First-principles data

clean Si(001)-2x1 with its in-plane lattice constant changed by −1.5%, reaction SiH2Cl2(g) → SiH2Cl* + Cl* (dissociative adsorption; the two halves go to the two atoms of one dimer) at whichever two nearby dimer atoms give the lowest path (bare Si and bare Si), 2.29 nm² surface cell by r²SCAN+rVV10 (remark: not checked against measurements) => precursor-state adsorption energy before reaction (negative = bound) -0.46 eV, overall reaction energy, from the separated reactants to the product -2.30 eV
an isolated pair of neutral C and Mg atoms, lowest electronic state found by scalar-relativistic r²SCAN => HOMO eigenvalue at an interatomic distance of 0.3 Å -5.63 eV, HOMO eigenvalue at an interatomic distance of 0.35 Å -5.39 eV, HOMO eigenvalue at an interatomic distance of 0.4 Å -4.88 eV, HOMO eigenvalue at an interatomic distance of 0.45 Å -4.85 eV, HOMO eigenvalue at an interatomic distance of 0.5 Å -4.92 eV, HOMO eigenvalue at an interatomic distance of 0.6 Å -5.44 eV
Si2N2O in Cmc21, N on O's site, charge +1, spin 1, about Cs symmetry, nucleus: Si with 1 O at 1.62 Å and 3 N at 1.71 to 1.74 Å, 3.57 Å from the atom with the most spin, mean of 2 alike by DFT-HSE06 (remark: HSE06, which gave the structure, may spread the hole too far) => atomic spin population (Voronoi partitioning) 0.000 electrons, integrated p spin density inside the atomic PAW sphere -0.001 electrons
Al2O3 in R-3c, corundum structure, uniaxial tension along [2-1-13], all other stress components relaxed by DFT-r2SCAN => true tensile stress σ at ε = 10.6% 26.6 GPa, true tensile stress σ at ε = 11.2% 25.9 GPa, true tensile stress σ at ε = 12.5% 23.2 GPa
silicon-doped Pca2_1 ZrO2 (6.25% of cation sites) with the dopants filling neighbouring cation planes perpendicular to the polar c axis successively, fully relaxed Zr30Si2O64 supercell by DFT-HSE06 (remark: not checked against measurements) => bulk modulus K (VRH) 167 GPa, Hill shear modulus, G_H 81 GPa
InGaZnO4 in P2/m, (Al_Ga + Li_Zn) complex, Ga and Zn ordered in rows, charge -1, atom: Al with 5 O at 1.80 to 1.98 Å, part of the defect by r²SCAN ΔSCF (remark: such values missed their lab check, which had only other elements) => ΔE_B(Al 2p) relative to Al_Ga (q = 0) -0.47 eV, initial-state component of the Al 2p XPS chemical shift, referenced to aluminum substituting for gallium in the 0 charge state -0.48 eV, final-state contribution to the Al 2p core-level shift relative to Al on the Ga site in charge state 0 0.01 eV
4H-SiC in P63mc, Ga on Si's site, 4H polytype, hexagonal (h) Si site, charge -1, no free-carrier scattering, 1e20 defects/cm³, averaged over directions by HSE06 (partly with r²SCAN force constants) + T-matrix and Boltzmann transport (remark: the same calculation in r2SCAN missed its lab check on dopants that give free carriers; from a small supercell, whose images affect the defect strongly) => κ_L (300 K, defect mass perturbation only) 251 W/mK
a-HfO2 slab with 6.7 surface OH per nm², reaction O-H* + Ru(tmm)(CO)3 → O-Ru(CO)3(tmm·H)* (Ru(tmm)(CO)3 = tricarbonyl(trimethylenemethane)ruthenium), 1.19 nm² supercell by optB88-vdW//r²SCAN+rVV10 (remark: not checked against measurements; one patch of a glass that a learned potential made) => reaction energy before product desorption, relative to the separated reactants -0.71 eV
thermal ALD of MoSi2 on Si-terminated tetragonal MoSi2(112) from MoH2Cp2, then Si2Cl6, then H2, doses: 10 Pa for 2 s then 100 Pa for 10 s then 100 Pa for 10 s, with 5 s purges by a mean-field microkinetic model on r²SCAN+rVV10//rev-vdW-DF2 (worse than guessing on published processes) (remark: this model missed its lab check; growth from the precursor alone may be false; the model has no sink for the precursor's carbon, so any that stays limits growth; no growth of MoSi2, with solid SiC favoured; that may be false, as this functional puts deposition too far uphill) => net Mo gain per ALD cycle at a substrate temperature of 200 °C 0.00 atoms/nm², net Si gain per ALD cycle at a substrate temperature of 200 °C 0.00 atoms/nm², net Mo gain per ALD cycle at a substrate temperature of 300 °C 0.00 atoms/nm², net Si gain per ALD cycle at a substrate temperature of 300 °C 0.00 atoms/nm², net Mo gain per ALD cycle at a substrate temperature of 400 °C 0.00 atoms/nm², net Si gain per ALD cycle at a substrate temperature of 400 °C 0.00 atoms/nm²
layered hexagonal AlN, held flat, with Zr substituted on 6.25% of cation sites and 2.08% of cation sites left vacant for charge compensation, zero pressure, one Al44Zr3N48 SQS by DFT-r2SCAN (remark: not checked against measurements) => unit-cell edge length a 3.328 angstrom, c-axis lattice parameter 4.187 angstrom
amorphous mixed oxide of indium, gallium and zinc in the atomic proportions 1:1:2, Zn atom (bonded to 4 O at 1.92 to 2.05 Å), pristine, quenched model 1 by r²SCAN with semicore states (remark: such values missed their lab check; a learned potential made the glass) => QCC C_Q for Zn-67 33.0 MHz
Sc-substituted GaN in the rocksalt structure (Sc cation-site fraction 41.7%), zero pressure, one Ga28Sc20N48 SQS by DFT (LDA) (remark: the same calculation in r2SCAN+rVV10 missed its lab check) => ΔE vs. wurtzite (B4) 181.7 meV per formula unit